Calculated properties

Q: What does harmonic transition-state theory on r²SCAN+rVV10//rev-vdW-DF2 give for the reaction Hf(N(CH3)2)(NH2)* → Hf(N(CH3)2)(NH)* + H* on Hf/N-terminated HfN(100) (remark: the same calculation in rev-vdW-DF2 missed its lab check on barriers; the program warned about an electronic state; the barrier may be too low, as DFT didn't follow the whole path)?
A: The log10 of the forward rate constant in s⁻¹ (200 °C) is 5.4, the log10 of the forward rate constant in s⁻¹ (300 °C) is 6.7, the log10 of the forward rate constant in s⁻¹ (400 °C) is 7.6 and the log10 of the backward rate constant in s⁻¹ (300 °C, per site at unit coverages) is 0.8.

Task: estimate the harmonic transition-state theory on rev-vdW-DF2 result for the surface reaction SiCH2CHCH2* → CH2CHCH2* + Si* on the Si-terminated NiSi2(111) surface (remark: this method missed its lab check on barriers).
Answer: log10 of the forward rate constant in s⁻¹ (200 °C) 5.1, log10 of the forward rate constant in s⁻¹ (300 °C) 6.6, log10 of the forward rate constant in s⁻¹ (400 °C) 7.7 and log10 of the backward rate constant in s⁻¹ (300 °C, per site at unit coverages) 6.1

Task: estimate the harmonic transition-state theory on RPBE//rev-vdW-DF2 result for the decomposition of surface-bound CH$_{3}$C(CH$_{3}$)N to surface-bound CH$_{3}$C(CH$_{2}$)N and hydrogen adatom on Mo(111).
Answer: log10 of the forward rate constant in s⁻¹ (200 °C) 10.5, log10 of the forward rate constant in s⁻¹ (300 °C) 10.9, log10 of the forward rate constant in s⁻¹ (400 °C) 11.2 and log10 of the backward rate constant in s⁻¹ (300 °C, per site at unit coverages) 6.6

Task: estimate the harmonic transition-state theory on RPBE//rev-vdW-DF2 result for SiH$_{2}$Br(a) → SiH$_{2}$(a) + Br(a) on the Si-terminated (112) face of the tetragonal polymorph of MoSi$_{2}$.
Answer: log10 of the forward rate constant in s⁻¹ (200 °C) 6.7, log10 of the forward rate constant in s⁻¹ (300 °C) 7.7, log10 of the forward rate constant in s⁻¹ (400 °C) 8.4 and log10 of the backward rate constant in s⁻¹ (300 °C, per site at unit coverages) 4.4

Task: estimate the harmonic transition-state theory on r²SCAN+rVV10//rev-vdW-DF2 result for cleavage of bromine from surface-bound SiHBr, with SiH and Br both staying adsorbed, on C54-TiSi$_{2}$(111) terminated by silicon (remark: the same calculation in rev-vdW-DF2 missed its lab check on barriers).
Answer: log10 of the forward rate constant in s⁻¹ (200 °C) 6.4, log10 of the forward rate constant in s⁻¹ (300 °C) 7.5, log10 of the forward rate constant in s⁻¹ (400 °C) 8.3 and log10 of the backward rate constant in s⁻¹ (300 °C, per site at unit coverages) 8.5

Q: What does harmonic transition-state theory on r²SCAN+rVV10//rev-vdW-DF2 give for the reaction Ni(tmeda)Cl2* + H* → Ni(tmeda)Cl* + HCl* on Ni/Si-terminated NiSi(111) (tmeda: tetramethylethylenediamine) (remark: the same calculation in rev-vdW-DF2 missed its lab check on barriers; only an estimate, as no saddle converged; further bonds break past the saddle)?
A: The log10 of the forward rate constant in s⁻¹ (200 °C, per site at unit coverages) is -2.2, the log10 of the forward rate constant in s⁻¹ (300 °C, per site at unit coverages) is 0.4, the log10 of the forward rate constant in s⁻¹ (400 °C, per site at unit coverages) is 2.3 and the log10 of the backward rate constant in s⁻¹ (300 °C, per site at unit coverages) is 1.7.

Q: What does harmonic transition-state theory on rev-vdW-DF2 give for the reaction Al(C2H5)3Cl* + Cu* → Al(C2H5)2Cl* + Cu(C2H5)* on Al-terminated θ-CuAl2(001) (remark: this method missed its lab check on barriers; the surface itself rearranges; the path may rise further; only an estimate, as no saddle converged)?
A: The log10 of the forward rate constant in s⁻¹ (200 °C, per site at unit coverages) is 8.3, the log10 of the forward rate constant in s⁻¹ (300 °C, per site at unit coverages) is 9.1 and the log10 of the forward rate constant in s⁻¹ (400 °C, per site at unit coverages) is 9.6.

Q: What does harmonic transition-state theory on RPBE//rev-vdW-DF2 give for the reaction CH2C* → CHC* + H* on Si-terminated PtSi(011) (axes b < a < c) (remark: the surface itself rearranges)?
A: The log10 of the forward rate constant in s⁻¹ (200 °C) is 5.5, the log10 of the forward rate constant in s⁻¹ (300 °C) is 6.9 and the log10 of the forward rate constant in s⁻¹ (400 °C) is 7.8.

Q: What does harmonic transition-state theory on RPBE//rev-vdW-DF2 give for the reaction RuO4* → RuO3* + O* on Ru(10-15) (remark: it probably has a faster way to split)?
A: The log10 of the forward rate constant in s⁻¹ (200 °C) is 12.0, the log10 of the forward rate constant in s⁻¹ (300 °C) is 12.2, the log10 of the forward rate constant in s⁻¹ (400 °C) is 12.3, the log10 of the backward rate constant in s⁻¹ (300 °C, per site at unit coverages) is 2.4 and the log10 of the reaction probability per collision from the gas (300 °C) is 0.0.

Q: What does harmonic transition-state theory on optB88-vdW//rev-vdW-DF2 give for amidine formation on Cu(111) via Me-amd(ad) + HCOOH(ad) → HMe-amd(ad) + HCOO(ad) (HMe-amd: N,N'-dimethylacetamidine, Me-amd: N,N'-dimethylacetamidinate) (remark: the same calculation in rev-vdW-DF2 missed its lab check on barriers)?
A: The log10 of the forward rate constant in s⁻¹ (200 °C, per site at unit coverages) is 12.7, the log10 of the forward rate constant in s⁻¹ (300 °C, per site at unit coverages) is 12.5, the log10 of the forward rate constant in s⁻¹ (400 °C, per site at unit coverages) is 12.3 and the log10 of the backward rate constant in s⁻¹ (300 °C, per site at unit coverages) is 9.3.

Task: estimate the harmonic transition-state theory on r²SCAN+rVV10//rev-vdW-DF2 result for the reaction Rh(CH2CHCHCH2)* + O* → Rh(CH2CHCHCH)* + OH* on Rh(111) (remark: the same calculation in rev-vdW-DF2 missed its lab check on barriers; the slab's lower magnetic state isn't used).
Answer: log10 of the forward rate constant in s⁻¹ (200 °C, per site at unit coverages) -2.7, log10 of the forward rate constant in s⁻¹ (300 °C, per site at unit coverages) 0.1, log10 of the forward rate constant in s⁻¹ (400 °C, per site at unit coverages) 2.0 and log10 of the backward rate constant in s⁻¹ (300 °C, per site at unit coverages) -0.1

Task: estimate the harmonic transition-state theory on RPBE//rev-vdW-DF2 result for the dissociation of Al(CH$_{3}$CH(CH$_{3}$)O)(C$_{2}$H$_{5}$)* into Al(C$_{2}$H$_{5}$)* and CH$_{3}$CH(CH$_{3}$)O* on Al-terminated γ-TiAl(110).
Answer: log10 of the forward rate constant in s⁻¹ (200 °C) 5.9, log10 of the forward rate constant in s⁻¹ (300 °C) 7.0, log10 of the forward rate constant in s⁻¹ (400 °C) 7.9 and log10 of the backward rate constant in s⁻¹ (300 °C, per site at unit coverages) 7.6

Q: What does harmonic transition-state theory on RPBE//rev-vdW-DF2 give for the dissociation of adsorbed AlH(CH$_{3}$)I into adsorbed Al(CH$_{3}$)I and H on the Al/Sc-terminated Al$_{3}$Sc(111) surface?
A: The log10 of the forward rate constant in s⁻¹ (200 °C) is 13.0, the log10 of the forward rate constant in s⁻¹ (300 °C) is 13.1, the log10 of the forward rate constant in s⁻¹ (400 °C) is 13.1, the log10 of the backward rate constant in s⁻¹ (300 °C, per site at unit coverages) is 9.8 and the log10 of the reaction probability per collision from the gas (300 °C) is 0.0.

Q: What does harmonic transition-state theory on rev-vdW-DF2 give for the surface reaction PO(ads) → O(ads) + P(ads) on Si-terminated CoSi$_{2}$(111) (remark: this method missed its lab check on barriers)?
A: The log10 of the forward rate constant in s⁻¹ (200 °C) is 3.8, the log10 of the forward rate constant in s⁻¹ (300 °C) is 5.4, the log10 of the forward rate constant in s⁻¹ (400 °C) is 6.5 and the log10 of the backward rate constant in s⁻¹ (300 °C, per site at unit coverages) is 9.4.

Task: estimate the harmonic transition-state theory on rev-vdW-DF2 result for the reaction Al(C2H5)2(acac)* → Al(C2H5)(acac)* + C2H5* on Al/Rh-terminated RhAl(110) (acac: acetylacetonate) (remark: this method missed its lab check on barriers; DFT didn't follow the whole path).
Answer: log10 of the forward rate constant in s⁻¹ (200 °C) 8.0, log10 of the forward rate constant in s⁻¹ (300 °C) 8.7, log10 of the forward rate constant in s⁻¹ (400 °C) 9.2, log10 of the backward rate constant in s⁻¹ (300 °C, per site at unit coverages) 4.6 and log10 of the reaction probability per collision from the gas (300 °C) 0.0

Task: estimate the harmonic transition-state theory on r²SCAN+rVV10//rev-vdW-DF2 result for splitting of CF$_{3}$C(O)CC(CF$_{3}$)O* into co-products CC(CF$_{3}$)O* and CF$_{3}$CO* on the (111) face of iridium (remark: the same calculation in rev-vdW-DF2 missed its lab check on barriers).
Answer: log10 of the forward rate constant in s⁻¹ (200 °C) 7.4, log10 of the forward rate constant in s⁻¹ (300 °C) 8.3, log10 of the forward rate constant in s⁻¹ (400 °C) 9.0 and log10 of the backward rate constant in s⁻¹ (300 °C, per site at unit coverages) 5.1

Task: estimate the harmonic transition-state theory on r²SCAN+rVV10//rev-vdW-DF2 result for the reaction CH3CH2CH* → CH3CH2C* + H* on Si-terminated IrSi(011) (axes b < a < c) (remark: the same calculation in rev-vdW-DF2 missed its lab check on barriers).
Answer: log10 of the forward rate constant in s⁻¹ (200 °C) 1.8, log10 of the forward rate constant in s⁻¹ (300 °C) 3.9, log10 of the forward rate constant in s⁻¹ (400 °C) 5.3 and log10 of the backward rate constant in s⁻¹ (300 °C, per site at unit coverages) 7.7

Task: estimate the harmonic transition-state theory on optB88-vdW//rev-vdW-DF2 result for the reaction SiBrI3* → SiI3* + Br* on Si-terminated tetragonal WSi2(112) (remark: the same calculation in rev-vdW-DF2 missed its lab check on barriers; an adsorbate has partly split; the barrier may be far too high, as the path may not begin at the reactant's lowest pose; the saddle is mainly another motion than the bond's breaking; further bonds break past the saddle).
Answer: log10 of the forward rate constant in s⁻¹ (200 °C) 2.7, log10 of the forward rate constant in s⁻¹ (300 °C) 4.3 and log10 of the forward rate constant in s⁻¹ (400 °C) 5.5

Task: estimate the harmonic transition-state theory on r²SCAN+rVV10//rev-vdW-DF2 result for the reaction Ir(cod)* → Ir* + cod* on Al/Ir-terminated IrAl(110) (cod: 1,5-cyclooctadiene) (remark: the same calculation in rev-vdW-DF2 missed its lab check on barriers; a much lower path may exist; DFT didn't follow the whole path).
Answer: log10 of the forward rate constant in s⁻¹ (200 °C) -14.2, log10 of the forward rate constant in s⁻¹ (300 °C) -9.5, log10 of the forward rate constant in s⁻¹ (400 °C) -6.2 and log10 of the backward rate constant in s⁻¹ (300 °C, per site at unit coverages) 2.3

Q: What does harmonic transition-state theory on optB88-vdW//rev-vdW-DF2 give for the reaction cyclo[C(CHCH3)CHCHCHCH]* → cyclo[C(CH)CHCHCHCH]* + CH3* on Ni-terminated δ-Ni2Si(100) (axes b < a < c) (remark: the same calculation in rev-vdW-DF2 missed its lab check on barriers)?
A: The log10 of the forward rate constant in s⁻¹ (200 °C) is -3.3, the log10 of the forward rate constant in s⁻¹ (300 °C) is -0.4, the log10 of the forward rate constant in s⁻¹ (400 °C) is 1.6, the log10 of the backward rate constant in s⁻¹ (300 °C, per site at unit coverages) is 6.0 and the log10 of the reaction probability per collision from the gas (300 °C) is 0.0.

Q: What does harmonic transition-state theory on RPBE//rev-vdW-DF2 give for the reaction Ti(N(CH3)2)Cp(NH)* → Ti(HN(CH3)2)CpN* on N/Ti-terminated TiN(100) (remark: further bonds break past the saddle)?
A: The log10 of the forward rate constant in s⁻¹ (200 °C) is -10.6, the log10 of the forward rate constant in s⁻¹ (300 °C) is -6.4, the log10 of the forward rate constant in s⁻¹ (400 °C) is -3.5 and the log10 of the backward rate constant in s⁻¹ (300 °C) is 4.8.

Q: What does harmonic transition-state theory on rev-vdW-DF2 give for C$_{2}$H$_{2}$* + O* -> CHC* + OH* on Co (0001) (remark: this method missed its lab check on barriers)?
A: The log10 of the forward rate constant in s⁻¹ (200 °C, per site at unit coverages) is -0.9, the log10 of the forward rate constant in s⁻¹ (300 °C, per site at unit coverages) is 1.6, the log10 of the forward rate constant in s⁻¹ (400 °C, per site at unit coverages) is 3.4 and the log10 of the backward rate constant in s⁻¹ (300 °C, per site at unit coverages) is 6.1.

Q: What does harmonic transition-state theory on optB88-vdW//rev-vdW-DF2 give for the reaction AlCpCl2* → AlCl2* + (Cp)* on Al-terminated RuAl(100) (remark: the same calculation in rev-vdW-DF2 missed its lab check on barriers; the saddle has no imaginary mode on a rigid slab; close to its periodic image, so may depend on the cell's size; the saddle is mainly another motion than the bond's breaking)?
A: The log10 of the forward rate constant in s⁻¹ (200 °C) is 4.4, the log10 of the forward rate constant in s⁻¹ (300 °C) is 5.7, the log10 of the forward rate constant in s⁻¹ (400 °C) is 6.6, the log10 of the backward rate constant in s⁻¹ (300 °C, per site at unit coverages) is 8.4 and the log10 of the reaction probability per collision from the gas (300 °C) is 0.0.

Q: What does harmonic transition-state theory on rev-vdW-DF2 give for the reaction CH3CH2CH2C* → CH3CH2CHC* + H* on Co/Si-terminated CoSi(100) (remark: this method missed its lab check on barriers)?
A: The log10 of the forward rate constant in s⁻¹ (200 °C) is 7.1, the log10 of the forward rate constant in s⁻¹ (300 °C) is 8.2, the log10 of the forward rate constant in s⁻¹ (400 °C) is 9.1 and the log10 of the backward rate constant in s⁻¹ (300 °C, per site at unit coverages) is 10.0.